compound & case & method & Wiberg index of the bond between silver and the ligand's endocyclic nitrogen \\
\hline
[Ag(C3H3N2)2]⁻ dissolved in water & linear, singlet, ligand bound by 2 ring N; ligand, in any protonation state: pyrazole & ωB97M-V/SMD//B3LYP-D4 with no outer waters & 0.32 \\